Computed values

When Pb2SnHgTe4 [P2/m] is calculated with HSE06 hybrid DFT, the calculated E_gap is 0.00 eV.

When Zr on the vanadium site in B2 Rh5 Sc2 V1 [P4/mbm, No. 127] (1 in 4) is calculated with r2SCAN meta-GGA (remark: doubtful), the total spin moment m_s of the cell is 4.69 Bohr magnetons.

When the (110) surface of Cs2KRhCl6 [Fm-3m] (7.4 Å film) is calculated with r²SCAN+SOC (remark: doubtful: it includes the strain energy of another functional's geometry), the surface energy per unit area is 0.22 J m-2.

When a film, in (001) orientation, of Cs1 Ga1 Hg2 Se4 (about 9 Å thick (on the ordered crystal's own axes), with Cd for the outermost Hg) is calculated with vdW-DF3-opt2, the calculated lowest direct bandgap is 1.576 eV.

We ran rMS-RPBEl on Hf1 Sb1 Ti2 [P21/m, No. 11] and found that its density of states within about 0.4 eV of the Fermi energy is 0.787 states/eV per atom.

When Ag1 Cu6 [I4/mmm, No. 139] is calculated with TASK, the density of states within about 0.4 eV of the Fermi energy is 0.262 states/eV per atom.

We ran DFT-LDA on a neutral interstitial H atom in anti-rutile Ti2N (24-atom cell) and found that its density of states within about 0.4 eV of the Fermi energy is 0.499 states/eV per atom.

When the (010) facet of Ag2 Ba3 Sn2 [C2/m, No. 12] (9.9 Å film) is calculated with DFT (PBEsol), the density of states within about 0.2 eV of the Fermi energy is 0.625 states/eV per atom.

When Hg substituting for Ag in Rb2AgFeF6 [Fm-3m] (1 in 4) is calculated with mBEEF (remark: not the ground state; doubtful), the total spin moment m_s of the cell is 19 Bohr magnetons.

We ran DFT-LDA on the (001) facet of Mn1 O5 Se2 [C2/c, No. 15] (5.1 Å film) (remark: doubtful: it includes the strain energy of another functional's geometry) and found that its surface energy per unit area is 0.37 J m-2.

When Fe1 Ta5 [P4/mmm, No. 123] is calculated with r²SCAN+rVV10, the net spin moment is 0.09 μB/atom.

When the (10-10) facet of Al1 Cu2 Ti1 [P63/mmc, No. 194] (7.1 Å film) is calculated with DFT-LDA (remark: doubtful: it includes the strain energy of another functional's geometry), the surface energy per unit area is 2.52 J m-2.